Simulation summary

With r2SCAN, we obtain for HfGa2Al8 (Immm) (remark: metallic, and in good metals electrons carry most of the heat) a bulk modulus divided by modulus of rigidity of 2.27, a compressional wave velocity of 5.51 km s⁻¹, a transverse speed of sound of 2.90 km s⁻¹, a mean sound velocity v_m of 3.24 km s⁻¹, a Debye temperature of 372 K and a minimum lattice contribution to the thermal conductivity of 0.94 W m-1 K-1.

Calculations on Ba4AsPO (Cmcm) with r2SCAN+rVV10 yield a bulk modulus divided by modulus of rigidity of 1.90, a compressional wave velocity of 3.91 km s⁻¹, a transverse speed of sound of 2.17 km s⁻¹, a mean sound velocity v_m of 2.42 km s⁻¹, a Debye temperature of 227 K and a minimum lattice contribution to the thermal conductivity of 0.46 W m-1 K-1.